DFT-LDA run on Cr5Te8 (C2/m), +1% biaxial strain in the (001) plane finished: DOS spin polarization near E_F = 16.72 %, maximum spin magnetic moment on a single atom = 2.625 μB, strain energy = 1.521 meV atom⁻¹, average of the two in-plane principal stresses (tension taken as positive) = 1.081 GPa
DFT (PBEsol) run on Na2NiCl4 (I41/amd), +4.5% biaxial strain in the (001) plane, other dimensions held (remark: doubtful) finished: DOS spin polarization near E_F = -99.79 %
AM05 run on Sr2ZrRuO6 (P4/mmm), at 2 GPa (remark: doubtful) finished: DOS spin polarization near E_F = 5.32 %
DFT (PBEsol) run on MnPd2Ni (Pmm2), +3.6% shear strain between [100] and [010] (remark: doubtful) finished: DOS spin polarization near E_F = -10.34 %
DFT (PBE) run on Bi2RuFeO6 (R3), +1% biaxial strain in the (0001) plane finished: DOS spin polarization near E_F = 27.49 %, maximum spin magnetic moment on a single atom = 3.571 μB
DFT (PBE) run on Ba2SnRuO6 (Fm-3m) (remark: doubtful) finished: DOS spin polarization near E_F = -87.42 %
DFT (PBEsol) run on Ruddlesden-Popper La2CoO4 (I4/mmm), spins ferromagnetic (remark: doubtful) finished: DOS spin polarization near E_F = -54.92 %
DFT (PBEsol) run on Mo2CoNi2 (I4mm) finished: DOS spin polarization near E_F = -50.48 %, maximum spin magnetic moment on a single atom = 1.222 μB
DFT (PBE) run on PdCuCo4 (P4/mmm) finished: DOS spin polarization near E_F = -78.16 %, maximum spin magnetic moment on a single atom = 1.902 μB
DFT (PBEsol) run on CeAuSn (P63mc) finished: DOS spin polarization near E_F = 92.77 %, maximum spin magnetic moment on a single atom = 0.859 μB
revPBE run on Nb3VN4 (Pm-3m) (remark: doubtful) finished: DOS spin polarization near E_F = 6.83 %
DFT (PBE) run on MnFePd6 (Fm-3m), on the lattice of MnFeNi6 (remark: doubtful) finished: DOS spin polarization near E_F = 11.10 %